Relaxed structures from a DFT study of Bi on Si's site at the perfect 60° dislocation in Si (Fd-3m)

They can include metastable forms and reference structures, such as a clean host or a free molecule. Learned potentials proposed many of the starting structures, and made any amorphous part.

The defect in the dipole's cell (BiSi575, charge +1), relaxed in r2SCAN:
576
Lattice="18.2425 -18.9558 -1.0481 21.6862 18.9558 0.6063 0 0 15.3992" pbc="T T T"
Si 23.81 -0.396 -0.182
Si 25.937 0.477 -0.174
Si 17.619 -2.762 -0.062
Si 19.827 -16.201 0.01
Si 22.111 -15.404 0.022
Si 20.042 -6.726 0.05
Si 15.472 -3.599 0.006
Si 22.078 -3.562 -0.028
Si 24.278 -2.736 0.001
Si 15.487 -15.43 0.067
Si 15.638 -13.08 0.135
Si 22.273 -13.036 0.071
Si 17.843 -12.251 0.088
Si 24.547 -12.275 0.112
Si 17.887 -9.892 0.106
Si 24.59 -9.881 0.109
Si 20.098 -9.088 0.082
Si 13.498 -6.834 0.144
Si 26.835 -6.657 0.127
Si 15.638 -5.952 0.086
Si 22.252 -5.927 0.05
Si 11.298 -3.181 0.141
Si 13.539 -9.151 0.174
Si 26.847 -9.083 0.169
Si 29.086 -5.766 0.192
Si 29.094 -3.308 0.18
Si 11.34 -9.88 0.342
Si 10.892 -0.934 0.33
Si 31.549 -2.62 0.359
Si 9.128 -6.144 0.481
Si 38.808 -0.424 0.516
Si 32.242 -0.314 0.451
Si 34.517 0.404 0.52
Si 6.914 -6.784 0.603
Si 9.144 -3.859 0.586
Si 34.954 2.739 0.73
Si 4.995 -2.748 0.755
Si 30.794 3.847 0.898
Si 33.025 6.77 0.88
Si 5.438 -0.413 0.969
Si 7.712 0.307 1.038
Si 1.156 0.412 0.975
Si 30.81 6.132 1.001
Si 29.049 0.916 1.147
Si 8.401 2.616 1.133
Si 28.597 9.867 1.14
Si 28.639 3.165 1.336
Si 10.841 3.283 1.342
Si 10.841 5.735 1.298
Si 26.437 6.82 1.336
Si 13.095 9.039 1.327
Si 26.398 9.138 1.308
Si 24.305 13.067 1.349
Si 17.676 5.91 1.433
Si 24.291 5.948 1.397
Si 13.096 6.619 1.365
Si 19.886 6.71 1.431
Si 19.838 9.072 1.401
Si 15.347 9.853 1.377
Si 22.048 9.879 1.376
Si 15.4 12.248 1.38
Si 22.1 12.237 1.396
Si 17.674 13.018 1.416
Si 24.463 15.418 1.419
Si 15.619 2.722 1.494
Si 22.302 2.752 1.541
Si 17.826 3.545 1.514
Si 24.447 3.599 1.478
Si 17.864 15.385 1.48
Si 20.141 16.188 1.482
Si 13.971 -0.46 1.673
Si 20.529 -0.412 1.726
Si 16.109 0.386 1.661
Si 22.704 0.41 1.734
Si 27.182 -0.284 1.754
Si 18.761 -15.399 1.946
Si 18.742 -3.571 1.881
Si 25.533 -3.499 1.943
Si 14.371 -2.81 1.925
Si 20.922 -2.76 1.872
Si 16.525 -16.236 1.97
Si 18.929 -13.039 2.002
Si 21.168 -12.24 1.997
Si 21.217 -9.872 2.006
Si 16.793 -9.1 2.036
Si 23.454 -9.083 2.023
Si 16.733 -6.747 2.011
Si 23.413 -6.703 1.985
Si 18.916 -5.93 1.967
Si 25.647 -5.884 2.025
Si 12.361 -3.91 2.046
Si 27.773 -2.602 2.019
Si 14.576 -12.262 2.068
Si 14.61 -9.926 2.095
Si 27.974 -9.927 2.113
Si 30.231 -6.624 2.14
Si 12.434 -6.192 2.122
Si 32.521 -5.881 2.245
Si 10.236 -9.164 2.305
Si 32.646 -3.495 2.289
Si 34.997 -2.759 2.35
Si 31.171 0.715 2.268
Si 10.229 -6.864 2.366
Si 35.51 -0.428 2.44
Si 8.127 -2.953 2.546
Si 37.779 0.383 2.457
Si 5.867 -5.964 2.552
Si 5.942 -3.638 2.648
Si 33.958 3.616 2.672
Si 10.846 -0.901 2.775
Si 31.753 2.94 2.762
Si 34.056 5.945 2.775
Si 2.197 -0.399 2.9
Si 4.484 0.404 2.937
Si 8.569 -0.671 2.958
Si 4.955 2.741 2.995
Si 29.716 6.829 2.976
Si 29.697 9.132 3.037
Si 7.301 3.462 3.06
Si 7.419 5.853 3.093
Si 27.55 6.051 3.241
Si 9.708 6.593 3.198
Si 11.962 9.895 3.222
Si 25.31 9.936 3.226
Si 12.148 2.62 3.322
Si 14.288 5.868 3.309
Si 16.52 6.688 3.346
Si 23.185 6.737 3.318
Si 16.485 9.067 3.312
Si 23.136 9.088 3.294
Si 18.723 9.857 3.327
Si 18.779 12.225 3.339
Si 25.347 12.261 3.259
Si 21.019 13.028 3.333
Si 25.553 2.807 3.413
Si 14.395 3.487 3.385
Si 21.167 3.561 3.445
Si 27.643 3.726 3.367
Si 21.004 5.919 3.362
Si 21.205 15.388 3.396
Si 23.445 16.22 3.374
Si 12.688 0.302 3.502
Si 18.986 2.749 3.46
Si 17.214 -0.426 3.628
Si 19.374 0.402 3.62
Si 23.919 -0.386 3.678
Si 26.084 0.498 3.677
Si 22.096 -3.556 3.812
Si 17.622 -2.769 3.793
Si 24.31 -2.736 3.833
Si 19.825 -16.197 3.86
Si 15.469 -15.431 3.902
Si 22.107 -15.396 3.871
Si 22.272 -13.03 3.919
Si 17.841 -12.252 3.935
Si 20.098 -9.087 3.929
Si 20.044 -6.722 3.895
Si 15.636 -5.959 3.941
Si 22.256 -5.923 3.895
Si 15.478 -3.605 3.85
Si 11.22 -3.001 3.855
Si 15.631 -13.077 3.972
Si 24.545 -12.269 3.958
Si 17.887 -9.892 3.954
Si 24.591 -9.876 3.955
Si 26.846 -9.079 4.015
Si 13.51 -6.875 4.049
Si 26.836 -6.653 3.969
Si 29.086 -5.763 4.031
Si 29.082 -3.313 3.974
Si 13.542 -9.185 4.053
Si 11.337 -9.906 4.197
Si 31.508 -2.635 4.191
Si 32.065 -0.3 4.207
Si 9.137 -6.098 4.319
Si 34.409 0.412 4.325
Si 6.924 -6.757 4.445
Si 9.136 -3.8 4.411
Si 38.813 -0.43 4.367
Si 5.024 -2.749 4.621
Si 34.926 2.736 4.562
Si 33.015 6.742 4.737
Si 1.14 0.418 4.817
Si 30.801 3.786 4.77
Si 5.541 -0.424 4.858
Si 30.801 6.084 4.863
Si 7.883 0.287 4.976
Si 8.434 2.623 4.993
Si 28.601 9.891 4.985
Si 26.424 6.86 5.13
Si 26.395 9.17 5.128
Si 10.856 3.294 5.2
Si 10.848 5.743 5.15
Si 24.292 5.955 5.235
Si 13.098 6.631 5.211
Si 13.09 9.057 5.166
Si 15.345 9.858 5.226
Si 22.049 9.878 5.228
Si 22.102 12.237 5.248
Si 15.395 12.252 5.225
Si 24.313 13.063 5.21
Si 15.61 2.719 5.342
Si 28.715 2.987 5.321
Si 24.436 3.604 5.317
Si 17.673 5.906 5.284
Si 19.885 6.706 5.284
Si 19.838 9.07 5.252
Si 17.669 13.015 5.264
Si 17.842 15.381 5.314
Si 24.484 15.416 5.282
Si 20.126 16.185 5.325
Si 22.294 2.759 5.381
Si 17.823 3.539 5.365
Si 13.839 -0.506 5.496
Si 16.005 0.373 5.497
Si 22.699 0.415 5.541
Si 20.538 -0.413 5.552
Si 18.745 -3.575 5.728
Si 20.923 -2.76 5.709
Si 27.242 -0.309 5.667
Si 16.509 -16.232 5.811
Si 18.753 -15.403 5.794
Si 21.165 -12.243 5.847
Si 23.408 -6.708 5.834
Si 18.924 -5.932 5.816
Si 12.289 -3.741 5.809
Si 25.527 -3.51 5.787
Si 14.374 -2.814 5.763
Si 27.773 -2.634 5.827
Si 18.925 -13.042 5.851
Si 14.594 -12.276 5.922
Si 21.213 -9.875 5.855
Si 16.799 -9.098 5.886
Si 23.452 -9.088 5.871
Si 16.741 -6.744 5.861
Si 12.386 -6.066 5.938
Si 25.642 -5.893 5.87
Si 14.627 -9.951 5.955
Si 27.974 -9.922 5.958
Si 30.23 -6.616 5.982
Si 10.24 -9.146 6.145
Si 32.518 -5.87 6.091
Si 32.644 -3.478 6.123
Si 10.22 -6.844 6.206
Si 34.995 -2.753 6.189
Si 35.469 -0.416 6.246
Si 31.37 0.66 6.221
Si 37.758 0.386 6.285
Si 5.884 -5.96 6.408
Si 8.189 -2.953 6.42
Si 29.09 0.886 6.398
Si 5.986 -3.63 6.513
Si 34.002 3.624 6.534
Si 31.814 2.941 6.634
Si 34.073 5.95 6.63
Si 2.177 -0.395 6.726
Si 4.445 0.416 6.746
Si 4.955 2.747 6.835
Si 29.708 6.85 6.815
Si 8.771 -0.729 6.916
Si 7.301 3.477 6.9
Si 7.418 5.864 6.937
Si 29.701 9.15 6.877
Si 9.708 6.6 7.045
Si 27.572 3.897 7.131
Si 27.502 6.179 7.058
Si 23.143 9.086 7.146
Si 11.962 9.901 7.069
Si 25.327 9.911 7.086
Si 25.365 12.247 7.115
Si 12.151 2.589 7.179
Si 25.546 2.823 7.24
Si 14.392 3.476 7.235
Si 14.285 5.86 7.154
Si 21.013 5.917 7.213
Si 16.516 6.683 7.195
Si 23.197 6.734 7.169
Si 16.483 9.063 7.157
Si 18.72 9.855 7.175
Si 18.776 12.222 7.184
Si 21.015 13.025 7.18
Si 21.197 15.384 7.233
Si 23.431 16.224 7.211
Si 18.991 2.748 7.31
Si 21.174 3.557 7.298
Si 17.214 -0.421 7.444
Si 12.751 0.276 7.425
Si 19.388 0.4 7.45
Si 23.803 -0.394 7.508
Si 25.929 0.481 7.465
Si 17.619 -2.763 7.636
Si 19.827 -16.201 7.706
Si 22.111 -15.404 7.72
Si 20.041 -6.726 7.748
Si 22.251 -5.928 7.744
Si 15.471 -3.6 7.706
Si 22.073 -3.564 7.653
Si 24.271 -2.735 7.655
Si 15.486 -15.43 7.765
Si 15.637 -13.08 7.833
Si 22.273 -13.036 7.769
Si 17.843 -12.251 7.787
Si 24.547 -12.275 7.81
Si 17.887 -9.892 7.805
Si 24.59 -9.881 7.806
Si 20.097 -9.089 7.779
Si 13.497 -6.834 7.844
Si 26.834 -6.658 7.813
Si 15.638 -5.952 7.785
Si 29.094 -3.306 7.785
Si 11.298 -3.182 7.842
Si 13.539 -9.152 7.873
Si 26.847 -9.084 7.864
Si 29.084 -5.765 7.88
Si 11.34 -9.881 8.041
Si 31.547 -2.617 8.049
Si 10.892 -0.934 8.031
Si 32.236 -0.31 8.143
Si 9.128 -6.144 8.181
Si 38.808 -0.423 8.206
Si 34.514 0.404 8.214
Si 6.914 -6.785 8.303
Si 9.144 -3.859 8.287
Si 34.952 2.739 8.428
Si 4.995 -2.748 8.454
Si 30.795 3.847 8.593
Si 33.025 6.77 8.578
Si 5.438 -0.413 8.667
Si 7.712 0.307 8.737
Si 1.156 0.412 8.67
Si 30.81 6.132 8.7
Si 29.043 0.922 8.842
Si 8.401 2.616 8.832
Si 28.597 9.866 8.84
Si 28.64 3.17 9.036
Si 10.841 3.284 9.04
Si 10.841 5.736 8.993
Si 26.437 6.819 9.036
Si 13.095 9.039 9.002
Si 26.398 9.137 9.008
Si 24.306 13.067 9.048
Si 17.676 5.91 9.131
Si 24.293 5.942 9.094
Si 13.096 6.619 9.054
Si 19.887 6.709 9.13
Si 19.838 9.072 9.1
Si 15.346 9.855 9.072
Si 22.049 9.878 9.076
Si 22.1 12.236 9.094
Si 15.398 12.251 9.067
Si 17.673 13.018 9.11
Si 17.864 15.385 9.145
Si 24.464 15.418 9.116
Si 15.62 2.722 9.193
Si 22.302 2.753 9.239
Si 17.827 3.545 9.213
Si 24.451 3.591 9.172
Si 20.141 16.189 9.168
Si 13.972 -0.46 9.373
Si 20.527 -0.412 9.423
Si 27.132 -0.218 9.413
Si 16.11 0.385 9.361
Si 22.7 0.411 9.427
Si 27.623 -2.532 9.468
Si 18.764 -15.398 9.643
Si 18.745 -3.571 9.578
Si 25.461 -3.514 9.614
Si 14.372 -2.81 9.625
Si 20.927 -2.76 9.564
Si 16.529 -16.233 9.666
Si 18.93 -13.039 9.7
Si 21.168 -12.241 9.695
Si 21.214 -9.874 9.704
Si 16.794 -9.099 9.735
Si 23.452 -9.089 9.72
Si 16.734 -6.746 9.71
Si 23.407 -6.708 9.683
Si 18.917 -5.93 9.666
Si 25.643 -5.897 9.712
Si 12.362 -3.91 9.746
Si 14.577 -12.261 9.766
Si 14.61 -9.925 9.794
Si 27.972 -9.934 9.806
Si 30.25 -6.665 9.802
Si 12.434 -6.192 9.822
Si 32.534 -5.892 9.947
Si 32.71 -3.505 9.939
Si 10.236 -9.164 10.005
Si 35.043 -2.759 10.032
Si 31.171 0.717 9.964
Si 10.229 -6.865 10.066
Si 35.524 -0.422 10.128
Si 8.126 -2.953 10.246
Si 37.79 0.385 10.15
Si 5.866 -5.964 10.251
Si 5.941 -3.638 10.348
Si 33.958 3.617 10.371
Si 10.846 -0.901 10.475
Si 31.751 2.943 10.461
Si 34.056 5.947 10.474
Si 2.196 -0.399 10.597
Si 4.482 0.403 10.636
Si 8.569 -0.671 10.658
Si 4.954 2.74 10.693
Si 29.715 6.828 10.676
Si 29.697 9.131 10.736
Si 7.3 3.459 10.759
Si 7.418 5.85 10.791
Si 27.549 6.051 10.942
Si 9.707 6.588 10.895
Si 11.971 9.865 10.907
Si 25.309 9.936 10.926
Si 12.148 2.621 11.021
Si 14.287 5.87 11.004
Si 16.52 6.687 11.044
Si 23.187 6.731 11.018
Si 16.485 9.067 11.007
Si 23.137 9.085 10.994
Si 18.723 9.857 11.025
Si 18.78 12.225 11.033
Si 25.346 12.261 10.959
Si 21.02 13.028 11.03
Si 25.552 2.809 11.116
Si 14.395 3.489 11.083
Si 21.169 3.56 11.145
Si 27.644 3.725 11.068
Si 21.005 5.918 11.062
Si 21.201 15.388 11.087
Si 23.442 16.219 11.07
Si 12.688 0.302 11.202
Si 18.988 2.748 11.16
Si 17.216 -0.426 11.328
Si 19.377 0.401 11.321
Si 23.903 -0.383 11.378
Si 26.065 0.497 11.382
Si 22.09 -3.557 11.513
Si 17.628 -2.768 11.493
Si 24.299 -2.73 11.534
Si 19.824 -16.199 11.559
Si 15.486 -15.418 11.601
Si 22.105 -15.4 11.57
Si 22.267 -13.036 11.619
Si 17.846 -12.248 11.634
Si 20.1 -9.086 11.628
Si 20.044 -6.722 11.595
Si 15.638 -5.959 11.641
Si 22.256 -5.924 11.595
Si 15.483 -3.604 11.55
Bi 29.132 -3.263 11.642
Si 11.22 -3.001 11.555
Si 15.637 -13.068 11.672
Si 24.539 -12.282 11.658
Si 17.888 -9.889 11.653
Si 24.577 -9.893 11.655
Si 26.833 -9.114 11.715
Si 13.511 -6.874 11.748
Si 26.796 -6.697 11.67
Si 29.089 -5.996 11.738
Si 13.543 -9.184 11.753
Si 11.337 -9.905 11.897
Si 31.828 -2.564 11.908
Si 32.137 -0.222 11.91
Si 9.137 -6.099 12.019
Si 34.467 0.445 12.028
Si 6.923 -6.757 12.145
Si 9.136 -3.8 12.111
Si 38.815 -0.43 12.066
Si 5.02 -2.749 12.321
Si 34.947 2.763 12.263
Si 33.016 6.743 12.437
Si 1.142 0.417 12.517
Si 30.801 3.787 12.472
Si 5.539 -0.425 12.558
Si 30.801 6.085 12.563
Si 7.882 0.286 12.675
Si 8.434 2.622 12.693
Si 28.6 9.89 12.684
Si 10.847 5.742 12.849
Si 26.424 6.859 12.831
Si 26.394 9.169 12.828
Si 10.856 3.292 12.899
Si 24.293 5.95 12.938
Si 13.099 6.625 12.91
Si 13.095 9.049 12.865
Si 15.349 9.851 12.926
Si 22.049 9.878 12.927
Si 15.407 12.243 12.925
Si 22.101 12.238 12.947
Si 24.311 13.063 12.91
Si 15.609 2.722 13.041
Si 28.714 2.987 13.023
Si 24.439 3.597 13.028
Si 17.673 5.906 12.983
Si 19.885 6.706 12.983
Si 19.838 9.071 12.952
Si 17.678 13.012 12.963
Si 17.857 15.377 13.013
Si 24.479 15.417 12.981
Si 20.135 16.185 13.024
Si 22.294 2.758 13.083
Si 17.823 3.539 13.064
Si 13.84 -0.505 13.196
Si 16.006 0.374 13.196
Si 20.54 -0.413 13.256
Si 22.7 0.415 13.251
Si 18.751 -3.574 13.432
Si 20.93 -2.76 13.418
Si 27.216 -0.27 13.398
Si 16.514 -16.228 13.513
Si 18.757 -15.402 13.495
Si 21.165 -12.244 13.548
Si 23.404 -6.712 13.536
Si 18.926 -5.931 13.517
Si 12.29 -3.741 13.508
Si 25.476 -3.521 13.51
Si 14.375 -2.813 13.462
Si 18.925 -13.042 13.552
Si 14.596 -12.274 13.623
Si 21.211 -9.876 13.556
Si 16.8 -9.096 13.586
Si 23.45 -9.092 13.573
Si 16.743 -6.743 13.561
Si 12.386 -6.066 13.637
Si 25.64 -5.903 13.583
Si 14.628 -9.949 13.655
Si 27.971 -9.93 13.665
Si 30.25 -6.66 13.723
Si 27.655 -2.572 13.738
Si 10.24 -9.146 13.845
Si 32.535 -5.885 13.791
Si 10.221 -6.844 13.905
Si 32.718 -3.495 13.883
Si 35.045 -2.753 13.907
Si 31.381 0.665 13.933
Si 35.486 -0.411 13.957
Si 37.77 0.389 13.989
Si 5.884 -5.959 14.107
Si 8.188 -2.953 14.12
Si 29.098 0.886 14.1
Si 5.985 -3.63 14.212
Si 34.006 3.629 14.237
Si 31.816 2.947 14.338
Si 34.075 5.954 14.331
Si 2.175 -0.395 14.429
Si 4.443 0.415 14.446
Si 4.953 2.745 14.536
Si 29.707 6.85 14.515
Si 8.77 -0.729 14.615
Si 7.3 3.474 14.6
Si 7.416 5.86 14.638
Si 29.701 9.15 14.576
Si 9.707 6.593 14.747
Si 27.571 3.896 14.834
Si 27.502 6.178 14.758
Si 23.142 9.087 14.845
Si 11.971 9.868 14.783
Si 25.327 9.911 14.786
Si 25.364 12.248 14.815
Si 12.15 2.589 14.88
Si 14.391 3.478 14.937
Si 14.283 5.863 14.859
Si 21.012 5.917 14.913
Si 16.516 6.682 14.895
Si 23.196 6.735 14.868
Si 16.484 9.062 14.861
Si 18.72 9.855 14.876
Si 18.778 12.222 14.888
Si 21.015 13.026 14.881
Si 21.193 15.385 14.939
Si 23.428 16.224 14.914
Si 18.991 2.748 15.01
Si 25.547 2.819 14.96
Si 21.174 3.557 14.999
Si 17.214 -0.421 15.144
Si 12.751 0.276 15.124
Si 19.388 0.401 15.152
